{"formula": "(1 1 0)-oriented RhSbS surface", "sg": "P213", "case": "top layer S, then Rh", "xc": "r2SCAN meta-GGA", "outward displacement of the outermost S atoms relative to the slab centre [Å]": -0.23}
{"formula": "(1 1 -3)-oriented Y2CuFeO6 surface", "sg": "P21/c", "case": "top layer O, then 3 O", "xc": "r2SCAN+U", "outward displacement of the outermost O atoms relative to the slab centre [Å]": -0.13}
{"formula": "Gd3Co2Ge4", "sg": "C2/m", "case": "(100) surface, ending in half a plane of Gd over Ge", "xc": "r2SCAN meta-GGA", "outward displacement of the outermost Gd atoms relative to the slab centre [Å]": -0.29}
{"formula": "(0 1 0)-oriented blödite-type Na2Ni(SO4)2·4H2O surface", "case": "top layer O, then O, S (out of SO), OH, O (out of SO), H, OH and Na", "xc": "r2SCAN+U", "outward displacement of the outermost O atoms relative to the slab centre [Å]": -0.24}